Computed values

MgNiCo5O12 [P1] by r²SCAN+U+rVV10 => 44 component of the elastic stiffness tensor in Voigt notation 20.7 GPa, 55 component of the elastic stiffness tensor in Voigt notation 20.1 GPa, 66 component of the elastic stiffness tensor in Voigt notation 129 GPa, 14 component of the elastic stiffness tensor in Voigt notation -0.4 GPa, 15 component of the elastic stiffness tensor in Voigt notation -3.0 GPa, 16 component of the elastic stiffness tensor in Voigt notation -2.0 GPa
C$_{10}$H$_8$O$_3$ [#2] by r²SCAN+rVV10 => 11 component of the elastic stiffness tensor in Voigt notation 29.3 GPa, 12 component of the elastic stiffness tensor in Voigt notation 10.8 GPa, 13 component of the elastic stiffness tensor in Voigt notation 6.9 GPa, 22 component of the elastic stiffness tensor in Voigt notation 23.4 GPa, 23 component of the elastic stiffness tensor in Voigt notation 13.5 GPa, 33 component of the elastic stiffness tensor in Voigt notation 19.4 GPa
C14H12O4 [P-1] by r²SCAN+rVV10 => 44 component of the elastic stiffness tensor in Voigt notation 18.2 GPa, 55 component of the elastic stiffness tensor in Voigt notation 9.2 GPa, 66 component of the elastic stiffness tensor in Voigt notation 7.3 GPa, 14 component of the elastic stiffness tensor in Voigt notation 0.2 GPa, 15 component of the elastic stiffness tensor in Voigt notation 4.8 GPa, 16 component of the elastic stiffness tensor in Voigt notation -2.2 GPa
Ca$_2$Ir$_2$ZnAl$_3$ [#8] by r²SCAN => 11 component of the elastic stiffness tensor in Voigt notation 87.8 GPa, 12 component of the elastic stiffness tensor in Voigt notation 20.2 GPa, 13 component of the elastic stiffness tensor in Voigt notation 26.9 GPa, 22 component of the elastic stiffness tensor in Voigt notation 112 GPa, 23 component of the elastic stiffness tensor in Voigt notation 70.5 GPa, 33 component of the elastic stiffness tensor in Voigt notation 115 GPa
SrZnMn(PO$_4$)$_2$ [#2] by r²SCAN+U => 44 component of the elastic stiffness tensor in Voigt notation 47.9 GPa, 55 component of the elastic stiffness tensor in Voigt notation 40.9 GPa, 66 component of the elastic stiffness tensor in Voigt notation 46.5 GPa, 14 component of the elastic stiffness tensor in Voigt notation 11.9 GPa, 15 component of the elastic stiffness tensor in Voigt notation 15.3 GPa, 16 component of the elastic stiffness tensor in Voigt notation 7.5 GPa
LaRh6Si4 [P-6m2] by r²SCAN => 11 component of the elastic stiffness tensor in Voigt notation 334 GPa, 12 component of the elastic stiffness tensor in Voigt notation 128 GPa, 13 component of the elastic stiffness tensor in Voigt notation 166 GPa, 33 component of the elastic stiffness tensor in Voigt notation 306 GPa, 44 component of the elastic stiffness tensor in Voigt notation 106 GPa
La$_2$NiSi$_3$ [#191] by r²SCAN => 11 component of the elastic stiffness tensor in Voigt notation 208 GPa, 12 component of the elastic stiffness tensor in Voigt notation 50.8 GPa, 13 component of the elastic stiffness tensor in Voigt notation 49.7 GPa, 33 component of the elastic stiffness tensor in Voigt notation 154 GPa, 44 component of the elastic stiffness tensor in Voigt notation 64.4 GPa
CaPd$_4$P$_2$ [#65] by r²SCAN => 44 component of the elastic stiffness tensor in Voigt notation 57.8 GPa, 55 component of the elastic stiffness tensor in Voigt notation 29.9 GPa, 66 component of the elastic stiffness tensor in Voigt notation 69.6 GPa
Pd$_6$Cu$_2$Ga [#69] by r²SCAN => 11 component of the elastic stiffness tensor in Voigt notation 240 GPa, 12 component of the elastic stiffness tensor in Voigt notation 162 GPa, 13 component of the elastic stiffness tensor in Voigt notation 116 GPa, 22 component of the elastic stiffness tensor in Voigt notation 201 GPa, 23 component of the elastic stiffness tensor in Voigt notation 166 GPa, 33 component of the elastic stiffness tensor in Voigt notation 242 GPa
Ni$_2$Pd$_{13}$ [#2] by r²SCAN => 45 component of the elastic stiffness tensor in Voigt notation 20.8 GPa, 46 component of the elastic stiffness tensor in Voigt notation 0.7 GPa, 56 component of the elastic stiffness tensor in Voigt notation -0.8 GPa
Ag$_3$PdF$_6$ [#14] by r²SCAN => 46 component of the elastic stiffness tensor in Voigt notation -1.7 GPa
Zr$_4$Cu$_3$ [#139] by r²SCAN => 11 component of the elastic stiffness tensor in Voigt notation 172 GPa, 12 component of the elastic stiffness tensor in Voigt notation 73.1 GPa, 13 component of the elastic stiffness tensor in Voigt notation 101 GPa, 33 component of the elastic stiffness tensor in Voigt notation 161 GPa, 44 component of the elastic stiffness tensor in Voigt notation 62.5 GPa, 66 component of the elastic stiffness tensor in Voigt notation 42.8 GPa